Simulation summary

| Compound | Space group | System | Theory | Remark | Direction-averaged hole mass mh (harmonic mean) [m0] |
|---|---|---|---|---|---|
| InScO3 | P6_3/mmc | - | GGA-PBE | doubtful | 0.716 |
| ordered Sc0.5In0.25Al0.25N | C2/m | under uniaxial strain of +2.4% in the [100] direction, other dimensions fixed | GGA-PBEsol | doubtful: the k-points may have missed a band edge, or a crossing of bands | 0.622 |
| Ba2Hf2N3F3 | P-4m2 | - | GGA-PBE | doubtful | 1.158 |
| ordered SnS1.4Se0.6 | P3m1 | - | BLYP | - | 0.588 |